DFT results

Within HSE06, a thin film exposing the (100) face of scandium indium telluride ScIn3Te4 (thickness of about 8 Å, with substitution of the outermost Te by Se) is found to have an electron affinity of 4.51 eV. The (110) surface of TiCo (space group Pm-3m) (4.1 Å film) was studied in PBEsol, where its work function equals 4.14 eV. A free-standing 2D crystal of Bi1 Sb1 Te3 (space group #12) (layer count 2) was studied in PBE+D3(BJ), where its mean distance to the nearest neighbour equals 3.041 Å, its height between the outermost atoms equals 17.63 Å and its mean spacing of the layers equals 10.11 Å. A thin film exposing the (100) face of lanthanum iron silicide LaFeSi (around 8 Å in thickness, indices relative to the ordered structure's axes, outermost La exchanged for Ce) was studied in PW91, where its work function equals 3.51 eV. Within PBE+D3, Bi3 S1 Sb1 Se2 Te3 (space group #8) is found to have a formation energy of -0.26 eV/atom. Within PBE+D3(BJ), a free-standing 2D crystal of Ge1 Se6 Sn2 (space group #12) (layer count 3) is found to have a calculated smallest direct gap of 0.284 eV. Within PET-OMat-S (machine-learned potential), Br12 K3 Rb1 Se2 (space group #115) is found to have a highest zone-centre vibration of the computed cell of 211.3 cm⁻¹. Within r²SCAN, the (11-20) surface plane of potassium platinum silicide K2PtSi2 (space group #164) (film thickness 8.6 Å) (remark: doubtful: the cells may differ in a second way, such as a distortion that only some of them made, so their differences needn't come from the stated change) is found to have a surface energy of 0.20 J/m2. Within LDA, iron palladium (space group #166) is found to have a density of states within about 0.2 eV of the Fermi level of 0.853 states/eV per atom, a mean Fermi velocity of 3.876 10⁵ m/s, a spin polarisation near the Fermi level of -68.21 % and a largest spin moment on one atom of 2.822 μB. In the lab, FePd (CuAuI type, P4/mmm) shows an ordered moment of 2.85 μB (for Fe). The (001) surface plane of magnesium zinc oxide Mg4ZnO5 (space group #71) (film thickness 7.4 Å) was studied in MACE-MPA-0 (machine-learned potential), where its surface energy equals 2.06 J/m2. A neutral Mo vacancy in 2H-MoSe2 (space group P63/mmc) (under +3.6% of biaxial strain in the (0001) plane, 24-atom cell) was studied in rev-vdW-DF2 (remark: doubtful), where its net spin moment of the cell equals 0.335 μB and its largest spin moment on one atom equals 0.079 μB. Within vdW-DF-C09, the zirconium titanium oxide ZrTi3O8 (space group #8) is found to have a calculated widest gap near the Fermi level of 2.278 eV and a calculated gap between filled and empty levels of 2.278 eV. Within LAK, a neutral P-on-W antisite defect in tantalum niobium tungsten phosphide TaNbWP3 (space group #156) (calculated in a cell of 24 atoms) is found to have a density of states within about 0.4 eV of the Fermi level of 0.280 states/eV per atom. Zn at the In position (site 2 of 4) in indium gallium aluminum nitride In4Ga3AlN8 (space group #156) (site fraction 1/12) was studied in r²SCAN, where its substitution energy equals 0.92 eV. Cd5 S2 Se2 Te1 (space group #119) was studied in PBE+D3, where its mean electron effective mass equals 0.07 m_e. Within r²SCAN, Al7GaTe3Se3S2 (space group Pm) is found to have a hole mass (harmonic mean over directions) of 0.344 m_e.